Crystal  Case  Theory  Remark  Al 2p3/2 binding energy (referenced to the vacuum level of the adsorbate-free surface, calibrated to one measured line) [eV]
bare α-Al2O3(0001)  surface Al atom (bonded to 3 O, and to O of the adsorbate; 0.5 Å above the adsorbate-free surface's top heavy atom) beside reacted acetylacetone (enol) (split into C5H7O2 (on Al) and H (on O)), coverage 0.73 per nm²  r2SCAN ΔSCF on r2SCAN+rVV10 geometries  its calibration, in a metal, may not carry over; other products may be lower  79.18